{"compound": "Nb8Mo", "space_group": "I4/mmm", "method": "PET-MAD-S 1.6 (machine-learned potential)", "remark": "without LO-TO splitting", "top optical phonon [cm-1]": 196}
{"compound": "LaNi3Si2", "space_group": "P63/mmc", "method": "SevenNet-l3i5 (machine-learned potential)", "remark": "without LO-TO splitting", "top optical phonon [cm-1]": 347}
{"compound": "TaNb₂Si₂", "space_group": "P4/mbm, #127", "method": "GGA-PBEsol", "remark": "without LO-TO splitting", "top optical phonon [cm-1]": 474}
{"compound": "MgNi₂Ga", "space_group": "P4/mmm, #123", "method": "GGA-PBEsol", "remark": "without LO-TO splitting", "top optical phonon [cm-1]": 296}
{"compound": "LaRuCo₂", "space_group": "R3m, #160", "method": "GGA-PBEsol", "remark": "without LO-TO splitting", "top optical phonon [cm-1]": 256}
{"compound": "Ca2Ga3Al", "space_group": "Cm", "method": "PET-OMAD-S (machine-learned potential)", "remark": "without LO-TO splitting", "top optical phonon [cm-1]": 287}
{"compound": "Ta4SnC2P", "space_group": "P-6m2", "method": "PET-MAD-S 1.6 (machine-learned potential)", "remark": "without LO-TO splitting", "top optical phonon [cm-1]": 567}
{"compound": "BaNb₂O₆", "space_group": "Pbam, #55", "method": "GGA-PBEsol", "remark": "without LO-TO splitting", "top optical phonon [cm-1]": 820}
{"compound": "Y2Pt6Al", "space_group": "C2/m", "method": "GGA-PBEsol", "remark": "without LO-TO splitting", "top optical phonon [cm-1]": 438}
{"compound": "SrRuZnP", "space_group": "P4/nmm, #129", "method": "PET-OMat-S (machine-learned potential)", "remark": "without LO-TO splitting", "top optical phonon [cm-1]": 359}
{"compound": "Sc₂Au₃Ag", "space_group": "P4mm, #99", "method": "PET-OMAD-S (machine-learned potential)", "remark": "without LO-TO splitting", "top optical phonon [cm-1]": 232}
{"compound": "Mg₂Rh₂Si", "space_group": "P4/mbm, #127", "method": "GGA-PBEsol", "remark": "without LO-TO splitting", "top optical phonon [cm-1]": 427}
{"compound": "NbMnRuIr", "space_group": "F-43m", "method": "SevenNet-l3i5 (machine-learned potential)", "remark": "without LO-TO splitting", "top optical phonon [cm-1]": 171}
{"compound": "KInS", "space_group": "Cmcm, #63", "method": "GGA-PBEsol", "remark": "without LO-TO splitting", "top optical phonon [cm-1]": 264}
{"compound": "Ti6PtGe2", "space_group": "P-62m", "method": "GGA-PBEsol", "remark": "without LO-TO splitting", "top optical phonon [cm-1]": 304}
{"compound": "Ti13Ni2", "space_group": "P-1", "method": "GGA-PBEsol", "remark": "without LO-TO splitting", "top optical phonon [cm-1]": 282}